With TASK, we obtain for Li2NaTa3O9 in P-3m1 a calculated band gap of 3.34 eV.

Calculations on magnesium titanate in Cmcm (with the lattice vectors of MgSiO3) with HSE06 yield a calculated band gap of 3.05 eV. As measured, unstrained MgTiO3 (R-3) has a band gap of 3.7 eV (298 K).

Calculations on Os5Sn2Si in I4/mmm with HSE06 yield a calculated band gap of 0.00 eV.

With HSE06@PBE, we obtain for BaAlGeH in P3m1 (+1.5% uniaxial strain along [0001], other dimensions held) a calculated band gap of 1.17 eV.

Calculations on Lu4Co2Sn5 in C2/m with r2SCAN yield a calculated band gap of 0.00 eV.

Calculations on WAs in I41md with LDA (VWN) yield a calculated band gap of 0.00 eV.

Calculations on HfZrSe2Te2 in P-3m1 (under biaxial strain of -1% in the (0001) plane) with r2SCAN+D3(BJ) yield a calculated band gap of 0.00 eV.

With HSE06+D3, we obtain for C3H3BrN2O3 in P2_1/m (pressure: 6 GPa) a calculated band gap of 3.80 eV.

With PBEsol+D3(BJ), we obtain for krypton in Fm-3m a calculated band gap of 7.15 eV. In experiments on Kr (solid, Fm-3m), the band gap is 11.61 eV.

With HSE06+D3, we obtain for C7H8N4Te in P2_1 (-3% biaxial strain in (010), no Poisson relaxation) a calculated band gap of 2.38 eV.

Calculations on GaAl6NP6 in Cm with HSE06 yield a calculated band gap of 1.69 eV.

Calculations on In2Ga2AsSb3 in P3m1 with HSE06 yield a calculated band gap of 0.00 eV.

With HSE06, we obtain for HfAl3C2N2 in C2/m (with the lattice vectors of HfMo3C2N2) a calculated band gap of 0.00 eV.

Calculations on C10H18Br2N4S2Sn in P-1 (uniaxially strained by +2.4% along [010], zero transverse strain) with HSE06+D3(BJ) (remark: doubtful: the cells may differ in a second way, such as a distortion that only some of them made, so their differences needn't come from the stated change) yield a calculated band gap of 4.61 eV.

With evGW0@PBEsol, we obtain for Pb6SSeTe4 in Cm a calculated band gap of 0.86 eV.

With r2SCAN+D3(BJ), we obtain for C4H16Cl6N2Pt in Immm (under uniaxial strain of -0.8% in the [100] direction) a calculated band gap of 2.44 eV.